Calculated properties

| formula | space group | theory | result |
|---|---|---|---|
| NaCdI₃ | C2/m, No. 12 | SevenNet-0+D3(BJ) (machine-learned potential) | shear modulus (Hill average) 5.29 GPa; Young's modulus (Hill average) 14.37 GPa; Poisson's ratio (Hill average) 0.357; longitudinal speed of sound in a polycrystal 2.217 km/s; transverse speed of sound in a polycrystal 1.044 km/s; elastic Debye temperature 106.6 K |
| BaPdCdGa | R3m, No. 160 | PET-MAD-S 1.6 (machine-learned potential) | shear modulus (Hill average) 16.85 GPa; Young's modulus (Hill average) 45.31 GPa; elastic constant C11 84.16 GPa; elastic constant C12 50.65 GPa; elastic constant C13 32.89 GPa; elastic constant C33 54.90 GPa |